| Formula | Symmetry | Method | Remark | Result |
|---|---|---|---|---|
| Ba2FeTiO6 | I4/mmm | r2SCAN meta-GGA | - | largest site-resolved magnetic moment 3.00 μ_B; magnetization 0.00 T; FM stabilisation energy against the most favourable competing order -14.8 meV per magnetic atom |
| MgMn3Te4 | I-42m | r²SCAN+rVV10 | - | largest site-resolved magnetic moment 4.32 μ_B; magnetization 0.00 T; FM stabilisation energy against the most favourable competing order -224.1 meV per magnetic atom |
| RbMn2CuAs2 | I4/mmm | r²SCAN+rVV10 | - | largest site-resolved magnetic moment 4.04 μ_B; magnetization 0.00 T; FM stabilisation energy against the most favourable competing order -390 meV per magnetic atom |
| NiHf2S4 | C2/m | r2SCAN meta-GGA | - | largest site-resolved magnetic moment 0.62 μ_B; magnetization 0.00 T; magnitude of the spin polarization at the Fermi level 0.0 %; FM stabilisation energy against the most favourable competing order -15 meV per magnetic atom |
| CaCeS2 | R-3m | GGA-PBE | - | largest site-resolved magnetic moment 1.04 μ_B; magnetization 0.00 T; magnitude of the spin polarization at the Fermi level 0.0 %; FM stabilisation energy against the most favourable competing order 0.0 meV per magnetic atom |
| Na2Mn(SO4)F2 | Cmcm | r2SCAN meta-GGA | the magnetic order is undecided | largest site-resolved magnetic moment 4.15 μ_B; magnetization 0.00 T; FM stabilisation energy against the most favourable competing order 0.0 meV per magnetic atom |
| Mn5Sb2O12 | R-3 | r2SCAN meta-GGA | - | largest site-resolved magnetic moment 4.16 μ_B; magnetization 0.00 T; FM stabilisation energy against the most favourable competing order -43 meV per magnetic atom |
| Ag2MnSnSe4 | I-42m | GGA-PBE | - | largest site-resolved magnetic moment 4.09 μ_B; magnetization 0.00 T; magnitude of the spin polarization at the Fermi level 0.0 %; FM stabilisation energy against the most favourable competing order -11 meV per magnetic atom |
| SrVH2O | I4/mcm | r2SCAN meta-GGA | - | largest site-resolved magnetic moment 1.77 μ_B; magnetization 0.00 T; FM stabilisation energy against the most favourable competing order -220 meV per magnetic atom |
| Tl3MnBr5 | C2/m | r²SCAN+U+rVV10 | - | largest site-resolved magnetic moment 4.57 μ_B; magnetization 0.00 T; FM stabilisation energy against the most favourable competing order -4 meV per magnetic atom |
| Fe4Co3Ga | Im-3m | r2SCAN meta-GGA | - | largest site-resolved magnetic moment 2.98 μ_B; magnetization 2.12 T; magnitude of the spin polarization at the Fermi level 65 %; FM stabilisation energy against the most favourable competing order 162 meV per magnetic atom |
| Ti2VO5 | C2/c | r²SCAN+U | - | largest site-resolved magnetic moment 2.01 μ_B; magnetization 0.00 T; FM stabilisation energy against the most favourable competing order -3 meV per magnetic atom |
| MnB2O4 | Ama2 | r²SCAN+U | - | largest site-resolved magnetic moment 4.18 μ_B; magnetization 0.00 T; FM stabilisation energy against the most favourable competing order -7 meV per magnetic atom |
| MnCuGe | P4/nmm | r2SCAN meta-GGA | - | largest site-resolved magnetic moment 3.73 μ_B; magnetization 0.00 T; magnitude of the spin polarization at the Fermi level 0.0 %; FM stabilisation energy against the most favourable competing order -40 meV per magnetic atom |
| NaVH4 | P4/mmm | r2SCAN meta-GGA | - | largest site-resolved magnetic moment 1.27 μ_B; magnetization 0.00 T; magnitude of the spin polarization at the Fermi level 0.0 %; FM stabilisation energy against the most favourable competing order -140 meV per magnetic atom |
| Co3Si | Fm-3m | r2SCAN meta-GGA | - | largest site-resolved magnetic moment 1.81 μ_B; magnetization 1.18 T; magnitude of the spin polarization at the Fermi level 53 %; FM stabilisation energy against the most favourable competing order 131 meV per magnetic atom |